First-principles data

formula & system & method & remark & lowest-energy charge state with the Fermi level at the valence-band maximum of orthorhombic Hf$_{0.5}$Zr$_{0.5}$O$_{2}$ [e] & favored charge state at E$_{F}$ = E$_{C}$ of orthorhombic Hf$_{0.5}$Zr$_{0.5}$O$_{2}$ [e] \\
\hline
interstitial hydrogen close to the interface of o-Hf$_{0.5}$Zr$_{0.5}$O$_{2}$(100) with amorphous Al$_{2}$O$_{3}$ & o-Hf$_{0.5}$Zr$_{0.5}$O$_{2}$, d = 6.5 Å from interface 1, coordinated by 1 O for q = +1 and by 1 Hf + 1 Zr for q = -1 & TASK & one site in one model; shallow levels aren't counted; its depth differs with its charge & 1 & -1 \\